DFT results

With r2SCAN, we obtain for H migration by the interstitial mechanism in Pt (Fm-3m) (at the highest saddle for diffusion in three dimensions, H next to 6 Pt) (remark: run without spin, though r2SCAN would give the crystal moments) a shortest H-Pt distance of 1.79 Å, a distance of H from the nearest ideal Pt site of 1.73 Å and a length of H's hop of 0.64 Å.